DFT results

| Formula | Case | Theory | Remark | Result |
|---|---|---|---|---|
| surface reaction Si2Cl6(ad) → 2 SiCl3(ad) on the Si-terminated (011) face of IrSi (lattice constants b < a < c) | - | RPBE//rev-vdW-DF2 | only an estimate, as no saddle converged | transition-state energy relative to the gas-phase reactant 1.54 eV |
| gas-phase dissociative ionization e⁻ + Ru(allyl)(cod) → Ru(allyl) + cod⁺ + 2 e⁻ | cod: 1,5-cyclooctadiene | r2SCAN-D4//ωB97X-D3(BJ) | not checked against measurements | 0 K thermochemical limit for the reaction 11.62 eV |